First-principles data

Calculations on the reaction [C4H11O2Si]* + Mo(CO)6 → [C4H11O2Si]Mo(CO)5* + CO at a full inhibitor layer of butyltrihydroxysilane (bound by Si(nBu)(OH)3 + H* → SiC4H11O2* + H2O; 2.8 per nm²) on a-SiO$_{2}$ with an OH site density of 4.1 sites/nm² (1.45 nm² periodic slab, gas held at 10 Pa) with transition-state theory on ωB97M-V//r²SCAN+rVV10 (remark: not checked against measurements; an unconfirmed saddle; one patch of a glass that a learned potential made; the separated products may be too high; the slab has a lower form; with estimated vibrations) yield a log10 of the net turnover frequency in s⁻¹ at 150 °C, neglecting competing reactions of -8.7, a log10 of the net turnover frequency in s⁻¹ at 250 °C, neglecting competing reactions of -7.0 and a log10 of the net turnover frequency in s⁻¹ at 350 °C, neglecting competing reactions of -5.9.